Computed values

| formula | space group | case | theory | remark | isotropic ²⁹Si hyperfine coupling a [MHz] | axial ²⁹Si hyperfine coupling b (A∥ = a + 2b) [MHz] |
|---|---|---|---|---|---|---|
| Si-I | - | Te-F pair (Te_Si–F_i), charge 0, spin 1/2, about C3v symmetry, nucleus: Si with 4 Si at 2.35 to 2.36 Å, 5.78 Å from the atom with the most spin, mean of 3 alike | PBEsol on HSE06 geometries | the cell is far too small for this state; sensitive to the k-mesh; rough, as it's sensitive to the k-mesh; the isotropic part lacks core polarization | -25.2 | -0.25 |
| 4H-SiC | P63mc | Rh on Si's site, 4H polytype, charge 0, spin 1/2, on the hexagonal site of Si, about Cs symmetry, nucleus: Si with 4 C at 1.86 to 1.88 Å, 3.12 Å from the atom with the most spin | DD-PBE0 on HSE06 geometries | the isotropic part lacks core polarization | -18.9 | -1.45 |
| beta-Si3N4 | P63/m | P on Si's site next to Ti on Si's site, charge 0, spin 1/2, about C1 symmetry, nucleus: Si with 4 N at 1.73 to 1.74 Å, 4.59 Å from the atom with the most spin | DD-PBE0 on HSE06 geometries | the isotropic part lacks core polarization | -8.65 | -0.67 |